First-principles data

LAK on r2SCAN geometries run on InGaZnO₄ (amorphous), O atom (bonded to 2 In, 1 Ga and 1 Zn; 3.80 Å from the defect) at an O vacancy holding one H (charge -1; as H on metal; the missing O was bonded to 1 In and 3 Zn; nearest metals In at 1.4 Å, Zn at 2.2 Å, Zn at 2.4 Å, Zn at 3.0 Å and In at 3.2 Å) (remark: such values missed their lab check; a learned potential made the glass; metals trap two of the electrons, and in HSE06 such forms are almost never as stable as charge +1; includes a lasting rearrangement of the glass) finished: quadrupole coupling C_Q of ¹⁷O = 2.22 MHz